DFT results

When the initial uptake of tetrakis(dimethylamido)hafnium after the inhibitor aniline (100 Pa; a layer with a one-molecule gap in each cell wherever it stays) on bare W(110) vs. β-Si3N4(0001) (6.0 nm⁻² OH, 6.0 nm⁻² NH) (precursor supplied at 10 Pa) is calculated with transition-state theory on optB88-vdW//r2SCAN+rVV10 (no better than guessing on published processes) (remark: r2SCAN+rVV10 missed its lab check on sticking probabilities; first steps on ideal surfaces, not a film's selectivity; the slab has a lower form; this approach missed its lab check on selectivity; uptake on W(110) may be too high), the log10 of the uptake rate ratio, W(110) versus hydroxyl-terminated Si3N4, 150 °C is 0.0, the log10 of the uptake rate ratio, W(110) versus hydroxyl-terminated Si3N4, 250 °C is 0.0 and the log10 of the uptake rate ratio, W(110) versus hydroxyl-terminated Si3N4, 350 °C is 0.0.